First-principles data

a-SiO$_{2}$ with a surface OH coverage of 4.1 per nm², tricarbonyl(cycloheptatriene)molybdenum adsorbed on a full inhibitor layer of bis(dimethylamino)dimethylsilane (bound by SiMe2(NMe2)2 + H* → SiC4H12N* + C2H7N; 2.1 per nm²), A = 1.45 nm² per cell / transition-state theory on rev-vdW-DF2//r2SCAN+rVV10 (remark: not checked against measurements; one patch of a glass that a learned potential made; the slab has a lower form; with estimated vibrations) / Arrhenius E$_{a}$ for molecular desorption at 250 °C 0.66 eV / lg(k$_{des}$/s⁻¹), molecular desorption, T = 150 °C 10.0 / lg(k$_{des}$/s⁻¹), molecular desorption, T = 250 °C 11.6 / lg(k$_{des}$/s⁻¹), molecular desorption, T = 350 °C 12.6